DFT results

We ran PBE0-D3(BJ)//ωB97X-D3(BJ) on the electron-impact fragmentation of SnOBr gas into the cation SnO⁺ and the atomic anion Br⁻ (remark: not checked against measurements) and found that its thermodynamic threshold (T = 0 K) is 7.76 eV.

When O⁺ fragment ion production via e⁻ + WO2I → WOI + O⁺ + 2e⁻ in the gas phase is calculated with PBE0-D3(BJ)//ωB97X-D3(BJ) (remark: not checked against measurements), the thermodynamic threshold (T = 0 K) is 20.75 eV.

When the gas-phase ion-pair formation e⁻ + InMe2(SiMe3) → InMe(SiMe3)⁺ + CH3⁻ + e⁻ is calculated with PBE0-D3(BJ)//ωB97X-D3(BJ) (remark: not checked against measurements), the thermodynamic threshold (T = 0 K) is 7.97 eV.

We ran r2SCAN-D4//ωB97X-D3(BJ) on the gas-phase dissociative ionization e⁻ + nPrCOOH → nPr⁺ (rearranged) + HOCO + 2 e⁻ (parent molecule: butyric acid) and found that its thermodynamic threshold (T = 0 K) is 10.95 eV.